DFT results

| Compound | Symmetry | System | expt. | Method | Remark | Result |
|---|---|---|---|---|---|---|
| Bi₃SbTe₆ | Cm | ultrathin sheet, layer number N = 1 | - | PET-MAD-S 1.6+D3(BJ) (machine-learned potential) | - | formation energy from the elements -0.19 eV per atom |
| LaCu2InO4 | P-1 | Hg substituting for In, 1 in 4 | - | PW91 | - | M_tot per cell 0.995 μB; maximum local spin moment 0.150 μB |
| SnAu₅ | R32 | germanium-for-tin substitution, on 1 of 4 sublattice sites | - | DFT-PBE | doubtful | substitution energy 0.46 eV |
| BiThSe(0 0 1) slab | P4/nmm | 8.7 Å thick film | - | DFT-PBEsol | - | calculated energy band gap 0.00 eV |
| Ru₂LaSi₂ | I4/mmm | neutral silicon-on-ruthenium antisite defect, 25-atom supercell, referenced to the pure elements | - | DFT-PBEsol | - | defect formation enthalpy ΔHf 1.67 eV |
| MoNbZr₂C₄ | C2/m | - | - | DFT-PBEsol | doubtful: it includes the strain energy of another functional's geometry | formation energy from the elements -0.65 eV per atom |
| Be₂Na₂O₃(0 0 1) slab | P2₁/c | 4.9 Å thick film | - | DFT-PBEsol | - | electron affinity χ 1.75 eV |
| InAlSSe | - | sheet | - | DFT-PBEsol | - | average in-plane Young's modulus of the sheet 63.29 N/m |
| zinc-blende mercuric telluride(1 1 0) slab | - | 6.9 Å thick film | HgTe (F-43m): ionisation energy 5.5 eV (photoelectric threshold) | DFT-PBE | - | E_vac − E_VBM 4.54 eV |
| Hg₃O₂Cl₂(0 1 0) slab | P2₁/c | 10.6 Å thick film | - | HSE06@PBE | doubtful: the cells may differ in a second way, such as a distortion that only some of them made, so their differences needn't come from the stated change | electron affinity χ 5.08 eV |
| AlIn₅N₄As₂ | Cm | - | - | DFT-PBEsol | - | a-axis lattice constant 6.412 Å; unit-cell edge length b 11.23 Å; lattice parameter c 6.443 Å |
| MoZrS₄ | Pmmn | - | - | PBE+D3(BJ) | - | atomic volume 19.0 Å3/atom |